Simulation summary

* ordered Cs$_{0.5}$Rb$_{0.5}$LiS$_{0.5}$Se$_{0.5}$ (Amm2): DFT-PBEsol m$_e$* 0.35 m_e
* La2STeH2 (P-3m1), +3% uniaxial strain along [1-100]: DFT-PBEsol m$_e$* 0.32 m_e